{"compound": "Na3LiS4", "space_group": "#187", "method": "GGA-PBEsol", "remark": "without LO-TO splitting", "highest-frequency Γ mode without LO–TO splitting [cm⁻¹]": 467}
{"compound": "Sc2InAl2N5", "space_group": "C2/m", "method": "SevenNet-l3i5 (machine-learned potential)", "remark": "without LO-TO splitting", "highest-frequency Γ mode without LO–TO splitting [cm⁻¹]": 697}
{"compound": "Cd4S2SeTe", "space_group": "Cm", "method": "Stillinger-Weber (force field)", "remark": "without LO-TO splitting", "highest-frequency Γ mode without LO–TO splitting [cm⁻¹]": 360}
{"compound": "BeFeNiSi", "space_group": "#216", "method": "PET-OMat-S (machine-learned potential)", "remark": "without LO-TO splitting", "highest-frequency Γ mode without LO–TO splitting [cm⁻¹]": 420}
{"compound": "In3PAsSb", "space_group": "#156", "method": "GGA-PBEsol", "remark": "without LO-TO splitting", "highest-frequency Γ mode without LO–TO splitting [cm⁻¹]": 300}
{"compound": "SnGeSi4", "space_group": "#156", "method": "PET-OMat-S (machine-learned potential)", "remark": "without LO-TO splitting", "highest-frequency Γ mode without LO–TO splitting [cm⁻¹]": 472}
{"compound": "InGaSSe", "space_group": "#186", "method": "MACE-MPA-0+D3(BJ) (machine-learned potential)", "remark": "without LO-TO splitting", "highest-frequency Γ mode without LO–TO splitting [cm⁻¹]": 286}
{"compound": "RuIrNiCu", "space_group": "#25", "method": "PET-OMat-S (machine-learned potential)", "remark": "without LO-TO splitting", "highest-frequency Γ mode without LO–TO splitting [cm⁻¹]": 241}
{"compound": "MgZn4O5", "space_group": "#82", "method": "MACE-MPA-0 (machine-learned potential)", "remark": "without LO-TO splitting", "highest-frequency Γ mode without LO–TO splitting [cm⁻¹]": 507}
{"compound": "MoAg", "space_group": "#11", "method": "EAM (force field)", "remark": "doubtful; without LO-TO splitting", "highest-frequency Γ mode without LO–TO splitting [cm⁻¹]": 190}
{"compound": "CoNiGeSi", "space_group": "Pmm2", "method": "PET-OMat-S (machine-learned potential)", "remark": "doubtful: it relaxed to a cell whose proportions differ from the given one's by over 8%; without LO-TO splitting", "highest-frequency Γ mode without LO–TO splitting [cm⁻¹]": 342}
{"compound": "Zr2NbC2N", "space_group": "#164", "method": "GGA-PBEsol", "remark": "without LO-TO splitting", "highest-frequency Γ mode without LO–TO splitting [cm⁻¹]": 614}
{"compound": "titanium orthosilicate", "space_group": "#109", "method": "GGA-PBE", "remark": "without LO-TO splitting", "highest-frequency Γ mode without LO–TO splitting [cm⁻¹]": 849}
{"compound": "Ti2HfCN2", "space_group": "#139", "method": "PET-OMAD-S (machine-learned potential)", "remark": "without LO-TO splitting", "highest-frequency Γ mode without LO–TO splitting [cm⁻¹]": 668}
{"compound": "SnSiO4", "space_group": "#4", "method": "MACE-MPA-0 (machine-learned potential)", "remark": "without LO-TO splitting", "highest-frequency Γ mode without LO–TO splitting [cm⁻¹]": 1034}
{"compound": "ZrNb2", "space_group": "Fmmm", "method": "GGA-PBE", "remark": "without LO-TO splitting", "highest-frequency Γ mode without LO–TO splitting [cm⁻¹]": 190}